According to PBEsol on rescaled r²SCAN geometries, the Ti-O pair (Ti on Cu's site and interstitial O) in Cu in Fm-3m (108-site supercell, 1.81 Å apart, sharing 3 host neighbours, O beside 3 Cu) (remark: not checked against measurements) has a binding energy E<sub>b</sub> (positive values indicate an attractive interaction) of 1.038 eV.